Calculated properties

HSE06 run on an O vacancy near the interface of monoclinic ZrO2(001) on amorphous SiO2, 3.5 Å into the monoclinic ZrO2 from interface 2, at a site bonded to 3 Zr (remark: one site in one model; the defect moves or rebonds away from this site; a nearby site is lower; a lower state of another sort isn't counted; this method missed its lab check) finished: transition level above valence band of monoclinic ZrO2 (+2/+1) = 4.01 eV, transition level below conduction band of monoclinic ZrO2 (+2/+1) = 1.20 eV, transition level above valence band of amorphous SiO2 (+2/+1) = 4.63 eV, transition level below conduction band of amorphous SiO2 (+2/+1) = 2.85 eV